Computed values

| formula | theory | remark | result |
|---|---|---|---|
| Ta(100)/ZnCO3(10-14) interface | r2SCAN+rVV10 | - | shortest distance across 2.11 Å; interface dipole -0.953 eV |
| Cr2AlC(0001)/Ti8C5(0001) interface | r2SCAN+rVV10 | - | work of separation 5.55 J/m²; shortest distance across 1.90 Å; contact potential -0.298 eV |
| ScBO3(10-11)/rhombohedral Al2O3(01-12) interface | r2SCAN+rVV10 | - | work of separation 1.60 J/m²; shortest distance across 1.87 Å; interface dipole -0.263 eV |
| Ba3MgNb2O9(10-12) with an InN(11-20) overlayer | r2SCAN+rVV10 with HSE06 band edges | - | valence offset (film less substrate) 1.71 eV; conduction offset (film less substrate) -1.86 eV |
| tetragonal ZrO2(101)/InSe(0001) [P-6m2] interface | r2SCAN+rVV10 | - | work of separation 0.348 J/m²; shortest distance across 3.09 Å; interface dipole 0.309 eV |
| ZnS0.875Te0.125/Zn0.5625Mg0.4375S0.625Se0.375 on Zn0.9375Cd0.0625S(110) | HSE06 + SOC | - | electron barrier from the first layer into the second 0.0854 eV; hole barrier from the first layer into the second 0.471 eV; theoretical first layer's gap 2.64 eV; theoretical second layer's gap 3.20 eV |
| Ba/AlP(110) Schottky junction | r2SCAN meta-GGA | - | interface energy -1.23 J/m² |
| LaGa2(10-12) contact to BaMg2P2(10-11) | r2SCAN+rVV10 with HSE06 band edges | this method failed a lab check: a barrier's change between two metals on one substrate | electron barrier 0.225 eV; hole barrier 1.53 eV |